Computed values

[HSE06@PBE] RbInH4 (I-4m2): computed band gap = 4.4 eV
[DFT (PBEsol)] ordered Mg0.25Cd0.5Hg0.25Te (Cm), -1.2% uniaxial strain along [001]: computed band gap = 0.7 eV